{"formula": "ordered In0.125Al0.875N", "sg": "Cm", "case": "selenium substitutional on nitrogen, ordered alloy, Wyckoff position 2a, coordinated by 4 Al at an average distance of 1.94 Å", "xc": "r2SCAN with HSE06 band edges", "remark": "a further charge may be stable; this method missed its lab check", "highest stable charge [e]": 1, "lowest stable charge [e]": 0.00}
{"formula": "Ni2Si", "sg": "Pnma", "case": "In on Ni's site, the lowest of the inequivalent sites", "xc": "DFT-r2SCAN", "remark": "not checked against measurements", "solution energy (against bulk In and bulk Ni) [eV]": 3.02}
{"formula": "adsorbate-free Al(111)", "case": "surface Al atom (bonded to 8 Al, and to Sn of the adsorbate; 0.1 Å above the adsorbate-free surface's top heavy atom; one of 2 alike) beside reacted Sn(NMe2)4 (split into C6H18N3Sn (on Al) and C2H6N (on Al)), coverage = 0.91/nm2", "xc": "r2SCAN on r2SCAN+rVV10 geometries", "remark": "other products may be lower", "Bader charge of Al (ground state) [e]": 0.18, "Bader charge of Al (with the core hole, counting its charge) [e]": -1.35, "range of the initial-state Al 2p3/2 shifts over the like atoms (highest less lowest) [eV]": 0.10}
{"formula": "uncharged 180° domain wall in an SnS-type monolayer of Pb2STe (Pb and S above, Pb and Te below)", "case": "wall initially placed between two atomic rows, two walls per 6-cell supercell", "xc": "DFT-PBEsol", "remark": "not checked against measurements; the wall may be at a saddle, and functionals differ widely", "wall energy (negative if stripes are preferred) [meV/Å]": 14.97, "peak polar displacement between the walls as a share of the uniform layer's": 1.02}
{"formula": "amorphous oxide of Ga and Zn in the atomic ratio 1:1", "case": "Ga atom (bonded to 4 O; 3.63 Å from the defect) at an O vacancy holding one H (charge +1; as H on metal; the missing O was bonded to 1 Ga and 2 Zn; nearest metals Zn at 2.0 Å, Ga at 2.1 Å, Zn at 2.3 Å, Ga at 2.9 Å and Ga at 3.2 Å)", "xc": "DFT-r2SCAN", "remark": "such values missed their lab check; a learned potential made the glass", "quadrupole coupling C_Q of ⁷¹Ga [MHz]": 11.2, "field-gradient asymmetry η": 0.35}
{"formula": "bare Cu(110) substrate", "case": "ordered monolayer of the carboxylic acid C13H26O2 (R-COOH → RCOO* + ½ H2, R = dodecyl)", "xc": "rev-vdW-DF2", "remark": "this kind of calculation missed its lab check", "packing density with the lowest energy per molecule (out of 3.72, 4.46 and 5.58) [molecules/nm²]": 4.46}
{"formula": "Si-I", "case": "complex of substitutional zinc and substitutional zinc, lowest-energy configuration for each charge state", "xc": "DD-r2SCAN", "remark": "the spin is unsure", "transition level above valence band (0/-1) [eV]": 0.33, "pressure coefficient of the transition level's height above the valence band (0/-1) [meV/GPa]": 1, "pressure coefficient of the transition level's depth below the conduction band (0/-1) [meV/GPa]": -18}
{"formula": "clean α-Al2O3(0001) surface", "case": "N atom (bonded to 2 C and Ta, and to Al of the surface; N-C 1.48 to 1.49 Å, N-Ta 2.44 Å, N-surface Al 1.94 Å) of intact adsorbed Ta(NMe2)5, coverage = 0.73/nm2", "xc": "HSE06 ΔSCF on r2SCAN+rVV10 geometries", "remark": "its lab check passed, but had no case like this; partly dissociated, with a bond stretched by over 18%; at best metastable, as a reacted form is lower", "core-level N 1s binding energy (from the vacuum level of the adsorbate-free surface, calibrated to one measured line) [eV]": 403.51}